Computed values

According to rev-vdW-DF2, CH₃N(CH₂)CH₂CH(CH₃)O on Ni-terminated delta-Ni₂Si(100) (axes b < a < c) has a C-O bond length within the adsorbate of 1.44 Å.
According to DD-r2SCAN + one-dimensional multiphonon theory with HSE06 coupling, a substitutional S atom (SGe) in germanium-I (N↑ − N↓ equivalent to 1 μB at q = +1 and 0 μB at q = 0) (remark: it has rearranged away from the named sites; the carrier changes its orbital on the way; one vibration describes it poorly; such values missed their lab check badly, and real capture can be far faster) has a direct multiphonon capture cross-section at 300 K (hole capture at charge 0) of 8.5e-15 cm².